Computed values

Formula & Symmetry & Functional & Heat of formation [eV/atom] \\
\hline
Y2AuAg3 & P4mm & GGA-PBEsol & -0.49 \\